crystal & system & method & remark & result \\
\hline
reduced-density amorphous InGaZnO$_4$ (ρ = 4.75 g cm⁻³) & O atom (bonded to 2 In and 2 Zn; 2.89 Å from the defect) at an O vacancy (charge 0; the missing O was bonded to 2 In, 1 Ga and 1 Zn; nearest metals Zn at 1.8 Å, Ga at 1.9 Å, In at 2.6 Å, In at 2.6 Å and Ga at 3.3 Å) & HSE06 on r²SCAN geometries & such values missed their lab check; a learned potential made the glass & ¹⁷O quadrupolar coupling constant C_Q -2.75 MHz \\
amorphous In-Ga-Zn oxide (In:Ga:Zn = 4:2:3) & O atom (bonded to 2 In and 2 Zn; 3.89 Å from the defect) at interstitial H (charge -1; as H on metal; nearest metals In at 1.9 Å, In at 2.1 Å, In at 3.0 Å, Zn at 3.3 Å and Ga at 3.6 Å) & DFT (r2SCAN) & such values missed their lab check; a learned potential made the glass; usually not the lowest form at this charge; the sign means little, as η is near 1 & ¹⁷O quadrupolar coupling constant C_Q 1.96 MHz; η (EFG) 0.97 \\
Ga$_2$O$_3$ in the amorphous state & O atom (bonded to 3 Ga; 3.10 Å from the defect) at an O vacancy holding two H (charge +2; as one H on metal and a hydroxyl; the missing O was bonded to 4 Ga; nearest metals Ga at 1.8 Å, Ga at 2.1 Å, Ga at 2.2 Å, Ga at 2.4 Å and Ga at 3.3 Å) & DFT (r2SCAN) & such values missed their lab check; a learned potential made the glass & ¹⁷O quadrupolar coupling constant C_Q 5.68 MHz; η (EFG) 0.57 \\
amorphous phase of In-Ga-Zn-O with 5:1:6 cation stoichiometry & O atom (bonded to 2 In and 2 Zn; 3.18 Å from the defect) at an O vacancy holding one H (charge -1; as H on metal; the missing O was bonded to 2 In and 2 Zn; nearest metals Zn at 1.9 Å, In at 2.1 Å, In at 2.1 Å, Zn at 2.5 Å and In at 3.2 Å) & LAK on r²SCAN geometries & such values missed their lab check; a learned potential made the glass; it may ionize in a larger cell; metals trap two of the electrons, and in HSE06 such forms are almost never as stable as charge +1 & ¹⁷O quadrupolar coupling constant C_Q 2.83 MHz \\
amorphous In-Ga-Zn oxide (In:Ga:Zn = 2:1:1) & O atom (bonded to 3 In and 1 Zn; 3.10 Å from the defect) at an O vacancy holding one H (charge +1; as H on metal; the missing O was bonded to 2 In, 1 Ga and 1 Zn; nearest metals In at 2.1 Å, Zn at 2.2 Å, In at 2.2 Å, Ga at 2.5 Å and Zn at 3.0 Å) & HSE06 on r²SCAN geometries & such values missed their lab check; a learned potential made the glass; the sign means little, as η is near 1 & ¹⁷O quadrupolar coupling constant C_Q 2.10 MHz \\
indium zinc oxide (amorphous, 1 In per 1 Zn) & O atom (bonded to 1 In and 3 Zn; 3.43 Å from the defect) at interstitial H (charge -1; as a hydroxyl; nearest metals Zn at 2.5 Å, Zn at 2.6 Å, Zn at 2.7 Å, In at 2.8 Å and Zn at 3.0 Å) & LAK on r²SCAN geometries & such values missed their lab check; a learned potential made the glass; it may ionize in a larger cell; metals trap two of the electrons, and in HSE06 such forms are almost never as stable as charge +1; includes a lasting rearrangement of the glass & ¹⁷O quadrupolar coupling constant C_Q -0.91 MHz \\
amorphous phase of In-Ga-Zn-O with 1:3:6 cation stoichiometry & O atom (bonded to 1 Ga and 3 Zn; 2.48 Å from the defect) at an O vacancy (charge 0; the missing O was bonded to 1 Ga and 3 Zn; nearest metals Zn at 1.5 Å, Zn at 1.6 Å, Zn at 1.9 Å, Ga at 2.6 Å and Zn at 3.1 Å) & HSE06 on r²SCAN geometries & such values missed their lab check; a learned potential made the glass; includes a lasting rearrangement of the glass; the sign means little, as η is near 1 & ¹⁷O quadrupolar coupling constant C_Q -2.25 MHz \\
indium gallium oxide (amorphous, 1 In per 2 Ga) & O atom (bonded to 3 Ga; 3.01 Å from the defect) at interstitial H (charge +1; as a hydroxyl; nearest metals Ga at 2.5 Å, Ga at 2.5 Å, Ga at 2.7 Å, Ga at 3.3 Å and Ga at 3.5 Å) & LAK on r²SCAN geometries & such values missed their lab check; a learned potential made the glass & ¹⁷O quadrupolar coupling constant C_Q 6.12 MHz \\
amorphous phase of In-Ga-Zn-O with 3:1:2 cation stoichiometry & O atom (bonded to 3 In and 1 Zn; 2.48 Å from the defect) at an O vacancy holding two H (charge 0; as two H on metals; the missing O was bonded to 2 In and 1 Ga; nearest metals Ga at 1.8 Å, In at 2.1 Å, In at 2.4 Å, Ga at 3.4 Å and Zn at 3.5 Å) & HSE06 on r²SCAN geometries & such values missed their lab check; a learned potential made the glass & ¹⁷O quadrupolar coupling constant C_Q 4.18 MHz \\
amorphous phase of In-Ga-Zn-O with 1:2:1 cation stoichiometry & O atom (bonded to 3 Ga; 3.04 Å from the defect) at interstitial H (charge +1; as a hydroxyl; nearest metals Zn at 2.5 Å, Zn at 2.5 Å, Zn at 2.5 Å, Ga at 3.2 Å and Ga at 3.2 Å) & HSE06 on r²SCAN geometries & such values missed their lab check; a learned potential made the glass & ¹⁷O quadrupolar coupling constant C_Q 5.87 MHz \\
amorphous phase of In-Ga-Zn-O with 1:1:4 cation stoichiometry & O atom (bonded to 1 In and 3 Zn; 3.63 Å from the defect) at interstitial H (charge -1; as H on metal; nearest metals Ga at 1.5 Å, In at 2.3 Å, Zn at 2.5 Å, Zn at 2.5 Å and Zn at 3.1 Å) & LAK on r²SCAN geometries & such values missed their lab check; a learned potential made the glass; usually not the lowest form at this charge; includes a lasting rearrangement of the glass & ¹⁷O quadrupolar coupling constant C_Q -1.02 MHz \\
amorphous Ga-Zn oxide (Ga:Zn = 1:5) & O atom (neighbours Zn at 1.87 Å (which has 4 O), Zn at 1.88 Å (3 O), Zn at 1.94 Å (4 O); 2.78 Å from the defect) at interstitial H (charge -1; as H on metal; nearest metals Zn at 1.6 Å, Zn at 1.8 Å, Zn at 1.9 Å, Zn at 3.3 Å and Zn at 3.4 Å) & HSE06 on r²SCAN geometries & such values missed their lab check; a learned potential made the glass; usually not the lowest form at this charge & ¹⁷O quadrupolar coupling constant C_Q 3.93 MHz; η (EFG) 0.59 \\